Simulation summary

Within ωB97M-V/SMD//B3LYP-D4, the Si–N bond-breaking reaction between H$_{3}$PO$_{4}$ and Si(NH$_{2}$)$_{2}$F-NHSiH$_{3}$ (silicon nitride in the cluster approximation) under aqueous conditions (microsolvated by 2 extra waters, 1 mol/L etchant, associative route) (remark: this method missed its lab check; probably overstates the barrier, as another protonated group would leave first; ωB97M-V's Si-N barriers are far below those from measured etch rates) is found to have an activation free energy at 25 °C (largest rise from the reactants or any earlier minimum) of 18.9 kJ mol⁻¹ and a log10 of the Eyring rate constant per bond (s⁻¹) at 25 °C and 1 M etchant of 9.5.
Within r2SCAN+rVV10, a surface N atom (bonded to 2 H and Si, and to Si of the adsorbate; donating an H bond to N; level with the adsorbate-free surface's top heavy atom) beside intact adsorbed SiH2Cl2 on Si(100)-(2×1), with one NH2 and one H on each dimer, and every NH2 on the same side of the row (coverage 0.85 per nm²) (remark: at best metastable, as a reacted form is lower) is found to have a N-H bond length (min) of 1.02 Å, a longest N–H bond length of 1.03 Å, a r(N-Si) of 1.82 Å, a N–Si bond length to the adsorbate of 2.11 Å and a H···N hydrogen-bond length (as donor) of 2.22 Å.
Within r2SCAN-D4/SMD//B3LYP-D4, the SiH$_{3}$-SiH$_{3}$ + NH$_{3}$ reaction in water (Si–Si cleavage, cluster model of Si) (explicit solvation by 3 extra waters, 1 molar etchant, direct channel, not via an adduct) (remark: this method missed its lab check; no saddle was found, so a constrained structure stands in for it) is found to have a free energy ΔG at 25 °C of the first activated complex, in which Si-N forms as Si-Si breaks, taking the separated reactants as zero of 148.6 kJ mol⁻¹.
adsorbed Al(C$_{2}$H$_{5}$)F$_{2}$ on Al-terminated Al$_{3}$Ta(110) was studied in detailed balance with unit sticking on rev-vdW-DF2 (remark: this method missed its lab check on binding energies), where its log₁₀ of the desorption rate coefficient in s⁻¹ at 200 °C equals -4.3, its log₁₀ of the desorption rate coefficient in s⁻¹ at 300 °C equals -0.4 and its log₁₀ of the desorption rate coefficient in s⁻¹ at 400 °C equals 2.3.
A C atom (bonded to 2 H, O and C) of intact adsorbed EtOH on hydroxylated m-ZrO$_{2}$(-111) at a bridging OH coverage of 4.5 nm⁻² (adsorbed at a surface density of 0.75 × 10¹⁴ per cm²) was studied in HSE06 ΔSCF on r2SCAN+rVV10 geometries (remark: its lab check passed, but had no case like this; a bond of the surface opens), where its C 1s binding energy (referenced to the vacuum level of the adsorbate-free surface, calibrated to one measured line) equals 291.30 eV.
A surface Si atom (bonded to 3 N, and to O of the adsorbate; 1.7 Å below the adsorbate-free surface's top heavy atom; one of 2 alike) beside reacted O3 (split into O (on Si) and O2 (on N and Si)) on bare β-Si3N4(0001) (coverage 0.67 per nm²) was studied in r2SCAN on r2SCAN+rVV10 geometries (remark: the surface is metastable, as it has a lower form; other products may be lower), where its atoms-in-molecules (AIM) charge on Si in the ground state equals 3.12 e, its Bader atomic charge q(Si) in the core-hole final state, hole charge counted equals 3.16 e and its spread of initial-state Si 2p3/2 binding-energy shifts over like sites (maximum minus minimum) equals 0.54 eV.
A defect pair of a Li atom occupying a Zn lattice site and a missing Zn atom in ZnO (ground-state configuration in each charge state) was studied in HSE (remark: the pair may not be bound; an unsure charge correction; not checked against measurements), where its relaxation volume of the defect with charge -3, electron chemical potential at the VBM equals 1.6 Å³ and its relaxation volume of the defect with charge -3, electron chemical potential at the CBM equals -6.2 Å³.
A defect pair of an Al atom occupying a Si lattice site and H at an interstitial site in 4H-SiC in P6$_{3}$mc (4H polytype, charge -1, spin 1/2, on the quasi-cubic site of Si, about Cs symmetry, nucleus: C with 4 Si at 1.88 to 1.91 Å, 2.3 Å from the atom with the most spin) was studied in r2SCAN on HSE06 geometries (remark: this charge is never the stable one), where its spin density integrated over the atom's Voronoi cell equals 0.035 electrons.
Within HISS, an O vacancy with added H near the interface of amorphous HfO2 on monolayer WSe2 (2.0 Å deep in a-HfO$_{2}$, measured from interface 1) (remark: one site in one model; the defect moves or rebonds away from this site; includes a wider rearrangement of the stack; a lower structure may be missing; not checked against measurements) is found to have a binding energy (positive if bound) relative to a free H atom (Fermi level at the CBM of monolayer WSe2) of 3.45 eV.
Within HSE06 on r2SCAN+rVV10 geometries, W-doped monoclinic Hf$_{0.5}$Zr$_{0.5}$O$_{2}$ (P21/c) with 12.5% of cation sites doped and charge-compensating cation vacancies on 6.25% of cation sites (unstressed, disorder represented by a single Zr$_{14}$Hf$_{12}$W$_{4}$O$_{64}$ quasirandom cell) (remark: not checked against measurements; the polar phase is strongly distorted) is found to have an E$_{HOMO}$ − E$_{HOMO}$(polar Pca2_1 phase), anion-aligned of -0.11 eV and a CBM relative to the polar Pca21 phase's CBM, anion-aligned of 0.15 eV.
Within HSE06 + Boltzmann transport with a constant mean free path, hexagonal Mg$_{2}$Ga in P-62c (cell and coordinates from the r²SCAN meta-GGA) (remark: not checked against measurements) is found to have a three-axis-averaged transverse orbital Δρ/ρ(0) at Bℓ = 100 T nm (ℓ the mean free path) of 6.0 %, a three-axis-averaged transverse orbital Δρ/ρ(0) at Bℓ = 1000 T nm (ℓ the mean free path) of 110 %, an orbital Δρ$_{∥}$/ρ$_{0}$ averaged over three axes at Bℓ = 100 T·nm of 2.4 % and an orbital Δρ$_{∥}$/ρ$_{0}$ averaged over three axes at Bℓ = 1000 T·nm of 27 %.
Within binary-encounter-Bethe (BEB) theory on Hartree-Fock orbitals with an ωB97M-V threshold, gaseous InCl(NMe2)2 (name: chlorobis(dimethylamido)indium) (remark: not checked against measurements) is found to have a Maxwellian electron-impact ionization rate coefficient at T$_{e}$ = 2 eV of 6.7e-16 m³/s, a Maxwellian electron-impact ionization rate coefficient at T$_{e}$ = 3 eV of 4.7e-15 m³/s, a Maxwellian electron-impact ionization rate coefficient at T$_{e}$ = 5 eV of 2.9e-14 m³/s and a Maxwellian electron-impact ionization rate coefficient at T$_{e}$ = 10 eV of 1.5e-13 m³/s.
Within r²SCAN, polar orthorhombic (Pca21) ZrO2 with La on 6.25% of the cation sites and Mo on 3.12% of the cation sites (stress-free, one quasi-random Zr29La2MoO64 cell) is found to have a direction-averaged clamped-strain static permittivity of 28.9, an ε$_{a}$ at fixed strain (static, long axis) of 23.5, a static dielectric constant along b at fixed strain of 31.3 and a κ along the polar axis c (static, fixed strain) of 31.8.
Within DD-RSH-CAM, a Ru atom occupying a B lattice site in h-BN in P6$_{3}$/mmc is found to have a ZPL position for hole capture by a center of charge -1 of 4.26 eV, a Franck-Condon shift d$_{FC}$ for capture of a hole by a center of charge -1 of 0.89 eV, a mean energy of the phonons coupled to hole capture by a centre of charge -1 of 89 meV, a classical barrier height E$_{b}$ for nonradiative h⁺ capture at q = -1 of 3.20 eV, a PL peak position for radiative hole capture by the -1 charge state of 3.37 eV and a photoluminescence linewidth at 300 K for recombination of a valence-band hole with the defect in charge state -1 of 0.68 eV.
an extra Al atom in amorphous Ni50Ta50 (relaxed from the largest voids, mean over sites) was studied in r²SCAN (remark: not checked against measurements; a learned potential made the glass), where its E$_{sol}$ (ref. bulk Al) equals -0.03 eV and its saddle-point solution energy of the lowest-barrier hop vs. bulk Al equals 1.10 eV.
Bi on Si's site in alpha-quartz SiO2 in P3221 (net spin 0 μB at charge +1 and 1 μB at charge 0) was studied in r²SCAN (remark: this method missed its lab check), where its trap level E$_{t}$ − E$_{v}$ (0/+1) equals 1.23 eV and its trap depth E$_{c}$ − E$_{t}$ (0/+1) equals 5.38 eV.
Within transition-state theory on HSE06-D3(BJ)//r2SCAN+rVV10, the ligand transfer F* + SiCl4 → Cl* + SiFCl3, which hands Cl to a top Sn atom (originally bonded to 6 F) on (001) surface of SnF$_{4}$ (in-plane supercell area: 1.65 nm2) (remark: r2SCAN+rVV10 missed its lab check on barriers) is found to have a log10 of the rate in s⁻¹ at which a free site reacts over the barrier with the gas at 1 Torr, 150 °C of -9.3, a log10 of the rate in s⁻¹ at which a free site reacts over the barrier with the gas at 1 Torr, 250 °C of -7.4, a log10 of the rate in s⁻¹ at which a free site reacts over the barrier with the gas at 1 Torr, 350 °C of -6.1, a log10 k$_{ads}$→TS (s⁻¹) at 150 °C, adsorbed state as reactant of -1.3, a log10 k$_{ads}$→TS (s⁻¹) at 250 °C, adsorbed state as reactant of 1.2 and a log10 k$_{ads}$→TS (s⁻¹) at 350 °C, adsorbed state as reactant of 2.9.
the reaction 4 RhAl(s) + RhH(PF3)4(g) → 4 AlF3(s) + 2 Rh2P(s) + RhP2(s) + 1/2 H2(g) was studied in optB88-vdW//rev-vdW-DF2 (remark: this method missed its lab check, putting depositions too far uphill), where its reaction energy (electronic) equals -18.78 eV, its reaction free energy ΔG(T = 200 °C, p$_{i}$ = 1 bar for each gas) equals -17.27 eV, its reaction free energy ΔG(T = 300 °C, p$_{i}$ = 1 bar for each gas) equals -16.96 eV and its reaction free energy ΔG(T = 400 °C, p$_{i}$ = 1 bar for each gas) equals -16.65 eV.
dissociative electron ionisation of isolated Zr(OH)$_{4}$ (products: Zr(OH)$_{3}$, OH⁺, 2 e⁻) was studied in PBE0-D3(BJ)//ωB97X-D3(BJ) (remark: not checked against measurements), where its thermochemical reaction threshold ΔE(0 K) equals 18.18 eV.
Within r2SCAN+rVV10, zinc blende GaN with Mg on 25% of the cation sites and Nb on 12.5% of the cation sites (stress-free, one quasi-random Ga30Mg12Nb6N48 cell) is found to have a Q$_{Bader}$(Ga), mean of 1.62 e, a Q$_{Bader}$(Nb), mean of 2.33 e, a Q$_{Bader}$(Mg), mean of 1.69 e and a Q$_{Bader}$(N), mean of -1.73 e.
Within transition-state theory on rev-vdW-DF2//r2SCAN+rVV10, the reaction PhPO3H2 → C6H6O3P* + H* (by O-H scission; PhPO3H2 = phenylphosphonic acid) on clean Mo(110) (surface cell area 1.12 nm², p = 10 Pa) (remark: this method missed its lab check on sticking probabilities) is found to have a base-10 logarithm of the reverse rate coefficient in s⁻¹ at 250 °C of -4.3 and a log10 of the reactive sticking probability at 250 °C of 0.0.
the reactant complex of the gas-phase abstraction Ni(tmeda)Cl2 + H → Ni(tmeda)Cl + HCl (doublet; tmeda: tetramethylethylenediamine) was studied in PBE0-D3(BJ)//ωB97X-D3(BJ) (remark: not checked against measurements), where its H(298 K) − ΣH(free reactants, 298 K) equals -98.0 kJ mol⁻¹.
Within HSE06 on r2SCAN geometries, shear displacement of 1/3[2-1-10] across the (0001) slip plane in hexagonal CdS in P6$_{3}$mc (slip between the widely spaced atomic planes (shuffle)) (remark: not checked against measurements) is found to have an unstable stacking energy, atoms relaxed only perpendicular to the fault plane of 610 mJ/m².
Within r2SCAN+rVV10, cubic zinc-blende AlN with 8.33% of the cations substituted by Ca and 8.33% by Si (unstressed, disorder represented by a single Al$_{40}$Ca$_{4}$Si$_{4}$N$_{48}$ quasirandom cell) (remark: not checked against measurements) is found to have a total energy relative to the wurtzite structure of 28.4 meV per formula unit.